Relaxed structures from a DFT study of interstitial C near the interface of nitrided SiO2 on the polar faces of 4H-SiC

They can include metastable forms and reference structures, such as a clean host or a free molecule. Learned potentials proposed many of the starting structures, and made any amorphous part.

A periodic cell (C84H3N13O62Si122, charge -4), relaxed in r2SCAN:
284
Lattice="11.0972 0 0 -0.4268 11.089 0 -0.4669 -0.38 26.8402" pbc="T T T"
C 8.011 0.7 0.557
C 2.042 2.048 0.739
C 0.218 7.95 0.673
C 10.154 2.942 0.806
C 6.345 6.534 0.785
C 3.369 7.311 0.793
N 5.032 1.39 0.934
C 1.24 5.071 0.862
N 8.395 8.792 0.9
N 5.428 9.574 0.894
N 2.487 10.257 0.944
N 10.568 10.972 0.916
N 7.116 3.613 0.973
N 4.218 4.294 0.979
N 9.264 5.822 1.013
Si 9.754 1.141 1.32
Si 4.99 7.847 1.321
Si 2.088 8.495 1.265
Si 10.075 9.282 1.312
Si 7.113 10.004 1.272
Si 1.613 0.309 1.384
Si 6.703 1.91 1.362
Si 3.78 2.608 1.366
Si 0.795 3.351 1.423
Si 8.797 4.139 1.438
Si 5.857 4.788 1.437
Si 2.982 5.617 1.367
Si 8.06 7.078 1.409
Si 4.163 10.759 1.371
Si -0.132 6.256 1.454
C 9.706 1.142 3.222
C 2.003 8.517 3.225
C 10.145 9.247 3.223
C 7.157 10.041 3.202
C 1.601 0.383 3.266
C 6.732 1.865 3.253
C 3.733 2.599 3.265
C 0.768 3.343 3.294
C 8.853 4.094 3.306
C 5.879 4.837 3.308
C 2.907 5.569 3.286
C -0.096 6.298 3.314
C 8.004 7.066 3.288
C 5.05 7.798 3.254
C 4.164 10.743 3.263
Si 6.296 0.146 3.881
Si 3.31 0.877 3.893
Si 0.325 1.612 3.886
Si 8.43 2.361 3.888
Si 5.444 3.101 3.9
Si 2.482 3.852 3.904
Si 10.571 4.574 3.916
Si 7.578 5.339 3.922
Si 4.601 6.08 3.903
Si 1.624 6.8 3.887
Si 9.714 7.543 3.904
Si 6.729 8.306 3.884
Si 3.728 9.006 3.861
Si 0.748 9.738 3.875
Si 8.864 10.494 3.855
C 6.298 0.141 5.787
C 3.309 0.879 5.793
C 0.32 1.615 5.779
C 8.433 2.355 5.787
C 5.451 3.098 5.792
C 2.467 3.838 5.796
C 10.569 4.575 5.8
C 7.578 5.33 5.808
C 4.6 6.067 5.799
C 1.608 6.794 5.793
C 9.711 7.542 5.797
C 6.727 8.289 5.789
C 3.73 9.01 5.78
C 0.745 9.743 5.779
C 8.858 10.488 5.761
Si 1.597 0.376 6.4
Si 9.713 1.116 6.396
Si 6.725 1.865 6.414
Si 3.743 2.608 6.411
Si 0.757 3.342 6.4
Si 8.854 4.091 6.405
Si 5.868 4.832 6.42
Si 2.895 5.568 6.41
Si -0.105 6.31 6.407
Si 8.001 7.056 6.424
Si 5.018 7.789 6.412
Si 2.025 8.518 6.413
Si 10.137 9.267 6.412
Si 7.153 10.003 6.408
Si 4.159 10.734 6.412
C 1.596 0.379 8.283
C 9.703 1.117 8.28
C 6.72 1.874 8.306
C 3.744 2.615 8.293
C 0.748 3.348 8.285
C 8.844 4.098 8.281
C 5.863 4.831 8.313
C 2.891 5.574 8.296
C -0.118 6.317 8.289
C 7.997 7.054 8.319
C 5.008 7.789 8.309
C 2.017 8.522 8.313
C 10.132 9.272 8.309
C 7.142 10.007 8.303
C 4.154 10.738 8.312
Si -0.104 -0.092 8.94
Si 7.996 0.639 8.938
Si 5.011 1.378 8.94
Si 2.043 2.096 8.893
Si 10.11 2.852 8.876
Si 7.145 3.605 8.938
Si 4.156 4.339 8.949
Si 1.177 5.103 8.898
Si 9.282 5.815 8.935
Si 6.284 6.558 8.942
Si 0.306 8.034 8.948
Si 8.425 8.785 8.939
Si 5.433 9.508 8.95
Si 3.301 7.296 8.955
Si 2.442 10.244 8.951
C 10.099 2.858 10.728
C -0.101 -0.074 10.847
C 7.993 0.646 10.83
C 5.004 1.385 10.831
C 2.046 2.095 10.753
C 7.145 3.616 10.832
C 1.17 5.12 10.764
C 9.279 5.816 10.835
C 6.279 6.564 10.841
C 8.419 8.798 10.833
C 4.153 4.343 10.857
C 3.289 7.288 10.855
C 0.288 8.039 10.852
C 5.421 9.503 10.851
C 2.429 10.242 10.854
Si 0.739 3.352 11.184
Si 9.708 1.171 11.447
Si 6.712 1.888 11.444
Si 7.998 7.064 11.433
Si 1.615 0.42 11.512
Si 3.703 2.606 11.471
Si 8.873 4.074 11.454
Si 5.868 4.836 11.475
Si 2.847 5.56 11.492
Si -0.111 6.295 11.491
Si 4.985 7.771 11.492
Si 1.994 8.512 11.479
Si 10.128 9.297 11.472
Si 7.124 10.018 11.453
Si 4.138 10.745 11.465
C 0.735 3.327 12.913
C 9.721 1.187 13.341
C 6.681 1.893 13.316
C 7.995 7.072 13.297
C 7.118 10.02 13.345
C 3.687 2.623 13.376
C 8.902 4.067 13.381
C 5.898 4.837 13.394
C 2.827 5.516 13.42
C -0.129 6.265 13.436
C 4.97 7.727 13.419
C 1.966 8.506 13.367
C 10.116 9.329 13.383
C 4.144 10.717 13.356
C 1.601 0.431 13.488
Si 6.253 0.166 13.942
Si 8.405 2.369 13.916
Si 2.224 3.751 13.924
Si -0.371 4.396 13.922
Si 7.649 5.345 13.915
Si 9.677 7.599 13.931
Si 3.687 8.994 13.917
Si 3.337 0.897 13.981
Si 0.355 1.824 13.956
Si 5.413 3.132 13.987
Si 1.567 6.75 14.041
Si 6.698 8.274 13.967
Si 8.816 10.571 13.95
Si 4.546 5.969 14.056
Si 0.716 9.773 14.065
C 0.744 3.309 15.232
H 6.708 8.265 15.45
O 7.881 5.494 15.542
O 3.487 8.94 15.549
O 3.627 0.966 15.626
O 8.375 2.197 15.57
N 9.48 7.81 15.649
O 8.541 10.74 15.592
N 6.293 0.407 15.694
O 4.541 5.681 15.711
N 5.369 3.101 15.757
N 1.615 6.809 15.822
N 0.737 9.444 15.821
Si 7.911 0.76 16.188
Si 5.044 1.461 16.284
H 0.733 3.292 16.324
Si 2.127 8.437 16.274
Si 8.937 6.363 16.402
O 10.295 5.466 16.643
Si 4.996 4.485 16.733
Si -0.63 8.791 16.676
Si 0.57 6.258 17.092
O 6.121 5.159 17.706
O 8.19 6.811 17.742
O 0.005 7.678 17.687
O 7.905 0.857 17.774
O 2.591 8.404 17.804
O 9.754 9.686 17.825
O 4.903 1.507 17.906
O 3.93 3.919 17.865
O 1.118 5.614 18.475
Si 6.859 6.338 18.516
O 5.913 7.642 18.713
O 0.232 0.656 18.832
Si 3.979 2.561 18.765
O 2.496 1.939 18.894
Si 9.985 10.456 19.219
Si 7.588 0.343 19.261
Si 2.422 8.817 19.343
O 5.991 10.303 19.301
O 2.012 10.386 19.344
Si 1.692 0.726 19.543
Si 5.49 8.811 19.755
O 8.534 10.788 19.779
O 7.428 5.772 19.906
Si 0.681 6.283 19.936
O 1.378 7.785 20.032
O 3.9 8.768 19.994
O 7.37 1.673 20.142
O 10.122 6.141 20.127
O 4.591 2.675 20.247
O -0.4 9.81 20.561
O 8.877 3.823 20.83
Si 8.777 5.457 20.752
O 2.066 4.302 20.966
O 1.408 0.863 21.142
O 6.19 8.441 21.154
Si 7.875 2.652 21.341
C 1.391 5.261 21.344
Si 5.087 2.502 21.776
Si 0.206 10.681 21.822
O 6.501 3.3 21.91
O 5.414 0.951 22.181
O 8.464 6.02 22.215
O 7.616 10.37 22.163
O 8.618 1.791 22.494
Si 6.627 9.153 22.525
O 10.521 0.054 22.764
O 4 2.963 22.836
O 1.26 9.926 22.772
O 2.392 7.052 22.873
Si 8.962 0.294 23.013
Si 1.373 5.73 23.273
O 5.366 9.739 23.331
O 7.388 8.098 23.427
Si 7.675 6.518 23.517
Si 5.282 0.154 23.595
O 1.81 4.16 23.602
O -0.22 6.087 23.617
O 6.289 5.709 23.688
O 3.739 0.053 23.976
Si 3.178 3.539 24.102
Si 1.988 10.25 24.197
Si 2.76 7.358 24.451
O 8.618 -0.025 24.574
O 4.355 7.188 24.686
O 6.158 0.847 24.79
O 4.238 4.52 24.835
O 8.585 6.4 24.816
Si 5.184 5.82 24.873
O 2.359 8.863 24.892
O 1.85 6.153 24.971
O 1.47 0.054 25.148
O 2.717 2.371 25.127
Si 10.133 6.033 25.058
O -0.034 2.106 25.221
O 8.31 2.339 25.341
Si 7.621 0.85 25.538
O 10.033 4.442 25.462
Si 1.432 1.58 25.717
Si 9.773 2.897 25.833
O -0.407 7.182 26.099
O 6.073 5.937 26.21
H 0.829 4.726 26.612

A periodic cell (C84H3N13O62Si122, charge -3, net moment 1 μB), relaxed in r2SCAN:
284
Lattice="11.0972 0 0 -0.4268 11.089 0 -0.4669 -0.38 26.8402" pbc="T T T"
C 8.011 0.7 0.56
C 2.043 2.046 0.74
C 0.216 7.949 0.672
C 10.153 2.94 0.808
C 6.346 6.53 0.784
C 3.367 7.311 0.8
N 5.031 1.387 0.937
C 1.24 5.07 0.864
N 8.395 8.79 0.903
N 5.429 9.573 0.9
N 2.487 10.256 0.947
N 10.569 10.97 0.916
N 7.118 3.611 0.978
N 4.219 4.292 0.981
N 9.263 5.822 1.016
Si 9.757 1.137 1.318
Si 4.992 7.844 1.319
Si 2.087 8.495 1.262
Si 10.075 9.282 1.309
Si 7.115 10 1.273
Si 1.613 0.309 1.38
Si 6.701 1.908 1.358
Si 3.78 2.607 1.362
Si 0.795 3.348 1.424
Si 8.798 4.141 1.434
Si 5.856 4.787 1.436
Si 2.984 5.614 1.365
Si 8.059 7.076 1.406
Si 4.163 10.757 1.367
Si -0.132 6.255 1.45
C 9.706 1.141 3.224
C 2.003 8.515 3.225
C 10.144 9.247 3.225
C 7.157 10.038 3.205
C 1.599 0.381 3.267
C 6.732 1.863 3.252
C 3.733 2.598 3.266
C 0.769 3.343 3.296
C 8.853 4.093 3.306
C 5.878 4.836 3.31
C 2.908 5.566 3.288
C -0.096 6.296 3.313
C 8.005 7.064 3.289
C 5.05 7.796 3.256
C 4.163 10.742 3.262
Si 6.296 0.145 3.881
Si 3.309 0.876 3.893
Si 0.325 1.614 3.884
Si 8.429 2.361 3.891
Si 5.444 3.1 3.898
Si 2.48 3.851 3.904
Si 10.572 4.573 3.916
Si 7.577 5.337 3.921
Si 4.6 6.08 3.902
Si 1.624 6.799 3.888
Si 9.715 7.543 3.903
Si 6.728 8.306 3.883
Si 3.728 9.005 3.86
Si 0.749 9.736 3.874
Si 8.861 10.494 3.853
C 6.295 0.145 5.788
C 3.307 0.881 5.793
C 0.318 1.617 5.78
C 8.43 2.359 5.788
C 5.449 3.1 5.792
C 2.465 3.841 5.798
C 10.567 4.578 5.801
C 7.576 5.333 5.808
C 4.599 6.069 5.8
C 1.606 6.798 5.795
C 9.709 7.545 5.797
C 6.725 8.292 5.791
C 3.727 9.013 5.78
C 0.742 9.746 5.781
C 8.856 10.491 5.762
Si 1.597 0.378 6.398
Si 9.709 1.119 6.395
Si 6.723 1.868 6.414
Si 3.742 2.609 6.409
Si 0.755 3.345 6.401
Si 8.852 4.093 6.405
Si 5.867 4.833 6.418
Si 2.893 5.57 6.409
Si -0.106 6.312 6.405
Si 8.001 7.059 6.422
Si 5.015 7.792 6.411
Si 2.024 8.52 6.414
Si 10.136 9.268 6.41
Si 7.15 10.007 6.409
Si 4.157 10.736 6.41
C 1.596 0.379 8.282
C 9.703 1.117 8.278
C 6.719 1.875 8.306
C 3.744 2.614 8.292
C 0.748 3.348 8.285
C 8.842 4.098 8.281
C 5.862 4.831 8.311
C 2.89 5.572 8.295
C -0.119 6.317 8.288
C 7.996 7.054 8.317
C 5.007 7.789 8.308
C 2.017 8.521 8.315
C 10.131 9.272 8.307
C 7.141 10.007 8.303
C 4.153 10.738 8.311
Si -0.104 -0.092 8.937
Si 7.997 0.64 8.935
Si 5.01 1.378 8.938
Si 2.043 2.095 8.891
Si 10.109 2.851 8.873
Si 7.144 3.604 8.936
Si 4.156 4.338 8.947
Si 1.176 5.102 8.894
Si 9.281 5.814 8.933
Si 6.283 6.557 8.941
Si 0.305 8.033 8.947
Si 8.424 8.784 8.938
Si 5.432 9.507 8.946
Si 2.441 10.245 8.95
Si 3.3 7.293 8.951
C 10.097 2.853 10.725
C -0.1 -0.078 10.843
C 7.994 0.644 10.828
C 5.002 1.381 10.831
C 2.047 2.09 10.752
C 7.146 3.612 10.832
C 1.17 5.116 10.759
C 9.278 5.813 10.835
C 6.28 6.558 10.838
C 8.421 8.794 10.832
C 5.421 9.498 10.847
C 4.153 4.339 10.855
C 3.288 7.285 10.854
C 0.287 8.034 10.852
C 2.43 10.24 10.854
Si 0.739 3.347 11.181
Si 9.711 1.165 11.444
Si 6.71 1.885 11.443
Si 7.996 7.061 11.431
Si 1.61 0.416 11.511
Si 3.704 2.607 11.47
Si 8.874 4.073 11.451
Si 5.867 4.833 11.475
Si 2.849 5.555 11.489
Si -0.112 6.29 11.488
Si 4.988 7.765 11.49
Si 1.993 8.511 11.477
Si 10.128 9.297 11.47
Si 7.125 10.014 11.452
Si 4.141 10.742 11.462
C 0.734 3.329 12.909
C 9.719 1.187 13.335
C 6.682 1.895 13.313
C 7.996 7.072 13.293
C 7.116 10.021 13.341
C 3.688 2.623 13.374
C 8.901 4.067 13.376
C 5.898 4.84 13.391
C 2.826 5.519 13.414
C -0.129 6.268 13.433
C 4.97 7.73 13.416
C 1.969 8.506 13.362
C 10.116 9.33 13.379
C 4.144 10.719 13.352
C 1.601 0.431 13.486
Si 6.255 0.168 13.943
Si 8.405 2.369 13.922
Si 2.222 3.753 13.921
Si -0.37 4.398 13.922
Si 7.65 5.345 13.917
Si 9.677 7.601 13.938
Si 3.685 8.995 13.921
Si 8.812 10.572 13.946
Si 3.337 0.898 13.989
Si 0.355 1.83 13.956
Si 5.416 3.134 13.99
Si 1.568 6.752 14.046
Si 6.699 8.276 13.966
Si 4.544 5.969 14.056
Si 0.718 9.77 14.065
C 0.748 3.321 15.23
H 6.708 8.269 15.447
O 7.884 5.498 15.538
O 3.484 8.947 15.548
O 3.633 0.968 15.626
O 8.379 2.197 15.571
N 9.474 7.816 15.649
O 8.546 10.743 15.585
N 6.296 0.411 15.69
O 4.537 5.678 15.703
N 5.37 3.103 15.755
N 1.617 6.813 15.819
N 0.735 9.445 15.815
Si 7.915 0.758 16.192
Si 5.048 1.464 16.29
H 0.739 3.306 16.321
Si 2.125 8.441 16.279
Si 8.938 6.366 16.407
O 10.299 5.47 16.629
Si 4.997 4.487 16.736
Si -0.632 8.796 16.678
Si 0.572 6.259 17.094
O 6.123 5.166 17.699
O 8.192 6.813 17.743
O 0.006 7.681 17.68
O 7.904 0.852 17.775
O 2.59 8.405 17.805
O 9.754 9.692 17.823
O 4.908 1.511 17.908
O 3.931 3.919 17.863
O 1.117 5.614 18.473
Si 6.859 6.34 18.52
O 5.915 7.644 18.713
O 0.233 0.657 18.832
Si 3.979 2.563 18.77
O 2.499 1.938 18.892
Si 9.987 10.459 19.223
Si 7.587 0.342 19.267
Si 2.422 8.817 19.347
O 5.99 10.304 19.302
O 2.013 10.385 19.342
Si 1.694 0.726 19.545
Si 5.49 8.812 19.758
O 8.534 10.786 19.779
O 7.429 5.769 19.906
Si 0.682 6.281 19.94
O 1.376 7.783 20.03
O 3.9 8.766 19.995
O 7.372 1.674 20.143
O 10.123 6.14 20.125
O 4.593 2.68 20.249
O -0.399 9.81 20.562
O 8.88 3.823 20.832
Si 8.779 5.457 20.753
O 2.063 4.294 20.97
O 1.411 0.861 21.145
O 6.191 8.44 21.156
Si 7.877 2.653 21.344
C 1.392 5.257 21.347
Si 5.089 2.504 21.779
Si 0.207 10.68 21.823
O 6.503 3.301 21.913
O 5.414 0.952 22.183
O 8.466 6.022 22.215
O 7.614 10.372 22.164
O 8.619 1.792 22.498
Si 6.627 9.153 22.526
O 10.523 0.054 22.766
O 4.003 2.965 22.839
O 1.259 9.923 22.775
O 2.398 7.048 22.878
Si 8.964 0.294 23.011
Si 1.375 5.728 23.275
O 5.366 9.738 23.333
O 7.389 8.101 23.43
Si 7.675 6.521 23.516
Si 5.279 0.153 23.593
O 1.811 4.159 23.611
O -0.218 6.086 23.618
O 6.289 5.713 23.689
O 3.738 0.052 23.98
Si 3.181 3.54 24.104
Si 1.988 10.247 24.198
Si 2.76 7.357 24.455
O 8.621 -0.023 24.576
O 4.354 7.189 24.704
O 6.154 0.845 24.794
O 4.239 4.519 24.842
O 8.585 6.399 24.817
Si 5.185 5.82 24.872
O 2.358 8.862 24.899
O 1.849 6.155 24.979
O 2.721 2.372 25.134
Si 10.132 6.033 25.054
O 1.471 0.051 25.154
O -0.033 2.108 25.228
O 8.306 2.34 25.348
Si 7.619 0.85 25.53
O 10.032 4.445 25.471
Si 1.435 1.579 25.712
Si 9.771 2.898 25.829
O -0.41 7.181 26.103
O 6.077 5.929 26.212
H 0.829 4.725 26.614

A periodic cell (C84H3N13O62Si122, charge -2), relaxed in r2SCAN:
284
Lattice="11.0972 0 0 -0.4268 11.089 0 -0.4669 -0.38 26.8402" pbc="T T T"
C 8.009 0.699 0.562
C 2.042 2.045 0.742
C 0.216 7.948 0.671
C 10.152 2.939 0.81
C 6.345 6.53 0.784
C 3.366 7.31 0.806
N 5.03 1.387 0.94
C 1.24 5.069 0.867
N 8.394 8.789 0.906
N 5.428 9.573 0.903
N 10.568 10.969 0.918
N 7.117 3.61 0.981
N 4.217 4.292 0.985
N 9.262 5.821 1.02
N 2.486 10.256 0.95
Si 9.756 1.135 1.316
Si 4.992 7.843 1.317
Si 2.085 8.494 1.259
Si 10.075 9.281 1.306
Si 7.115 10 1.271
Si 1.611 0.309 1.377
Si 6.699 1.908 1.355
Si 3.778 2.606 1.359
Si 0.794 3.346 1.423
Si 8.797 4.14 1.431
Si 5.855 4.787 1.433
Si 2.983 5.613 1.364
Si -0.133 6.255 1.448
Si 8.058 7.075 1.404
Si 4.162 10.757 1.364
C 9.706 1.14 3.226
C 2.002 8.515 3.228
C 10.143 9.247 3.227
C 7.155 10.037 3.208
C 1.597 0.381 3.269
C 6.731 1.863 3.254
C 3.732 2.598 3.268
C 0.768 3.342 3.299
C 8.852 4.093 3.308
C 5.877 4.836 3.311
C 2.906 5.566 3.291
C -0.097 6.296 3.315
C 8.004 7.064 3.291
C 5.049 7.796 3.259
C 4.162 10.742 3.264
Si 8.86 10.493 3.85
Si 6.295 0.144 3.879
Si 3.308 0.876 3.89
Si 0.324 1.614 3.882
Si 8.427 2.36 3.889
Si 5.443 3.1 3.895
Si 2.479 3.85 3.902
Si 10.571 4.572 3.913
Si 7.575 5.337 3.918
Si 4.599 6.081 3.899
Si 1.623 6.799 3.886
Si 9.714 7.542 3.9
Si 6.726 8.306 3.881
Si 3.726 9.005 3.858
Si 0.748 9.736 3.872
C 6.293 0.146 5.791
C 3.306 0.882 5.794
C 0.316 1.617 5.783
C 8.428 2.36 5.79
C 5.448 3.101 5.794
C 2.463 3.841 5.801
C 10.566 4.578 5.803
C 7.575 5.334 5.809
C 4.598 6.07 5.802
C 1.605 6.8 5.797
C 9.707 7.545 5.797
C 6.724 8.294 5.795
C 3.726 9.014 5.783
C 0.741 9.746 5.783
C 8.854 10.491 5.765
Si 1.596 0.379 6.392
Si 9.706 1.12 6.39
Si 6.721 1.869 6.411
Si 3.741 2.609 6.404
Si 0.753 3.345 6.4
Si 8.85 4.094 6.399
Si 5.867 4.834 6.414
Si 2.891 5.573 6.403
Si -0.108 6.314 6.399
Si 7.999 7.06 6.417
Si 5.012 7.794 6.408
Si 2.023 8.521 6.412
Si 10.134 9.267 6.405
Si 7.147 10.009 6.408
Si 4.155 10.736 6.406
C 1.595 0.378 8.281
C 9.701 1.117 8.278
C 6.718 1.874 8.31
C 3.744 2.614 8.292
C 0.747 3.348 8.291
C 8.84 4.099 8.281
C 5.86 4.831 8.312
C 2.889 5.573 8.294
C -0.121 6.319 8.287
C 7.994 7.054 8.317
C 5.005 7.789 8.312
C 2.017 8.522 8.321
C 10.129 9.271 8.308
C 7.139 10.008 8.309
C 4.152 10.739 8.313
Si -0.106 -0.093 8.928
Si 7.997 0.642 8.933
Si 5.008 1.378 8.935
Si 2.045 2.091 8.883
Si 10.104 2.85 8.864
Si 7.142 3.604 8.932
Si 4.154 4.338 8.939
Si 1.175 5.107 8.884
Si 9.279 5.815 8.927
Si 6.282 6.558 8.938
Si 3.299 7.291 8.947
Si 0.303 8.033 8.942
Si 8.423 8.784 8.935
Si 5.43 9.506 8.942
Si 2.44 10.247 8.946
C 10.091 2.85 10.72
C 1.17 5.119 10.75
C -0.103 -0.082 10.839
C 7.995 0.647 10.836
C 5 1.379 10.836
C 2.05 2.083 10.75
C 7.145 3.61 10.834
C 9.276 5.813 10.834
C 6.278 6.556 10.838
C 8.42 8.792 10.832
C 5.42 9.496 10.849
C 4.152 4.339 10.853
C 3.285 7.284 10.86
C 0.285 8.031 10.855
C 2.43 10.245 10.862
Si 0.737 3.349 11.152
Si 9.715 1.158 11.438
Si 6.706 1.886 11.443
Si 8.871 4.078 11.441
Si 7.993 7.06 11.429
Si 1.595 0.409 11.497
Si 3.71 2.613 11.46
Si 5.867 4.834 11.475
Si 2.85 5.553 11.481
Si -0.117 6.29 11.48
Si 4.99 7.763 11.491
Si 1.99 8.511 11.477
Si 10.123 9.295 11.468
Si 7.125 10.012 11.453
Si 4.146 10.739 11.459
C 0.733 3.345 12.879
C 9.728 1.187 13.341
C 6.686 1.897 13.315
C 7.994 7.072 13.291
C 7.112 10.022 13.343
C 3.689 2.624 13.372
C 8.9 4.067 13.37
C 5.897 4.842 13.391
C 2.824 5.517 13.418
C -0.13 6.27 13.432
C 4.967 7.734 13.419
C 1.969 8.505 13.359
C 10.113 9.33 13.376
C 4.139 10.726 13.352
C 1.594 0.432 13.492
Si 6.256 0.172 13.948
Si 0.362 1.855 13.903
Si 8.407 2.372 13.937
Si 2.214 3.752 13.89
Si -0.372 4.402 13.909
Si 7.649 5.348 13.918
Si 9.671 7.602 13.944
Si 3.682 8.998 13.927
Si 8.806 10.567 13.945
Si 3.335 0.9 14.008
Si 5.421 3.138 13.994
Si 6.698 8.276 13.97
Si 4.545 5.971 14.061
Si 1.566 6.755 14.056
Si 0.716 9.76 14.064
C 0.743 3.317 15.2
O 7.891 5.495 15.534
H 6.708 8.269 15.451
O 3.475 8.962 15.549
O 3.637 0.975 15.633
O 8.386 2.197 15.578
N 9.465 7.819 15.648
O 8.556 10.749 15.582
N 6.299 0.415 15.691
O 4.525 5.668 15.7
N 5.37 3.106 15.754
N 1.621 6.82 15.819
N 0.724 9.447 15.81
Si 7.919 0.756 16.203
Si 5.054 1.469 16.304
H 0.734 3.293 16.29
Si 2.12 8.45 16.288
Si 8.942 6.363 16.409
O 10.313 5.47 16.595
Si 4.999 4.489 16.746
Si 10.455 8.798 16.683
Si 0.574 6.26 17.096
O 6.129 5.174 17.69
O 8.205 6.8 17.748
O 0 7.679 17.673
O 7.904 0.847 17.781
O 2.583 8.415 17.808
O 9.747 9.694 17.824
O 4.915 1.519 17.915
O 3.932 3.919 17.863
O 1.115 5.612 18.471
Si 6.868 6.339 18.529
O 5.931 7.648 18.71
O 0.247 0.648 18.822
Si 3.981 2.567 18.784
O 2.504 1.936 18.895
Si 9.992 10.46 19.228
Si 7.591 0.343 19.281
O 5.995 10.303 19.309
Si 2.427 8.817 19.358
O 2.027 10.387 19.356
Si 1.7 0.724 19.553
Si 5.499 8.808 19.764
O 8.542 10.794 19.784
O 7.433 5.757 19.907
Si 0.684 6.276 19.947
O 1.377 7.778 20.026
O 3.909 8.752 19.991
O 7.377 1.681 20.145
O 10.126 6.137 20.124
O 4.599 2.69 20.256
O -0.391 9.807 20.56
O 8.888 3.823 20.845
Si 8.783 5.455 20.762
O 2.073 4.291 20.97
O 1.405 0.864 21.147
O 6.199 8.432 21.159
Si 7.883 2.654 21.354
C 1.4 5.25 21.35
Si 5.095 2.509 21.788
Si 0.208 10.677 21.827
O 6.509 3.303 21.921
O 5.416 0.955 22.183
O 8.467 6.035 22.215
O 7.612 10.369 22.166
O 8.623 1.788 22.503
Si 6.625 9.151 22.531
O 10.522 0.044 22.769
O 4.007 2.967 22.846
O 1.264 9.922 22.774
O 2.401 7.044 22.878
Si 8.964 0.288 23.014
Si 1.379 5.724 23.278
O 5.359 9.737 23.328
O 7.383 8.102 23.444
Si 7.675 6.523 23.52
Si 5.277 0.153 23.592
O 1.813 4.156 23.617
O -0.215 6.08 23.617
O 6.292 5.709 23.691
O 3.736 0.057 23.981
Si 3.184 3.539 24.111
Si 1.991 10.246 24.198
Si 2.763 7.357 24.454
O 8.622 -0.027 24.579
O 4.356 7.188 24.708
O 6.153 0.841 24.796
O 8.587 6.398 24.819
O 4.241 4.518 24.852
Si 5.187 5.818 24.873
O 2.362 8.862 24.9
O 1.851 6.156 24.982
O 2.724 2.372 25.142
Si 10.135 6.031 25.052
O 1.472 0.048 25.157
O -0.033 2.106 25.231
O 8.304 2.339 25.351
Si 7.617 0.848 25.527
O 10.034 4.444 25.477
Si 1.436 1.577 25.71
Si 9.77 2.897 25.827
O -0.408 7.178 26.105
O 6.081 5.929 26.215
H 0.828 4.723 26.616
